Calculated properties

- Cs$_{2}$Rb$_{3}$IrO$_{6}$ [C2/m, no. 12]: r²SCAN magnetisation 0.095 T, spin polarisation at Fermi level 100 %
- Tl$_{2}$HI$_{2}$ [C2/m, no. 12]: HSE theoretical least direct gap 2.58 eV, theoretical band gap with spin-orbit coupling 2.22 eV, theoretical least direct gap with spin-orbit coupling 2.22 eV
- FeCuSb4 [P2/m]: r²SCAN net moment 0.00 μB/atom
- La$_{7}$Co$_{2}$Sn$_{3}$ [Cmmm, no. 65]: r²SCAN mean Bader basin volume (La) 25.5 Å³, mean Bader basin volume (Co) 19.3 Å³, mean Bader basin volume (Sn) 46.0 Å³